Calculated properties

At the r2SCAN ΔSCF on r2SCAN+rVV10 geometries level, an F atom (bonded to Mo; accepting an H bond from N, accepting an H bond from O; one of 4 alike) of intact adsorbed MoF6 on aminated monoclinic HfO2(001), with 3.8 bridging NH2 and 3.8 bridging OH per nm² (coverage 0.95 per nm²) (remark: its lab check passed, but had no case like this; the surface is metastable, as it has a lower form; at best metastable, as a reacted form is lower) shows a core-level F 1s binding energy (from the vacuum level of the adsorbate-free surface, calibrated to one measured line) of 689.51 eV.